Computed values

P substituting for Ru at the Σ5 (310)[001] symmetric tilt grain boundary in CsCl-type RuAl (1.18 solute atoms per nm²) was studied in r2SCAN meta-GGA (remark: not checked against measurements), where its minimum E_seg with respect to an equivalent bulk RuAl site (negative if bound) equals -2.39 eV.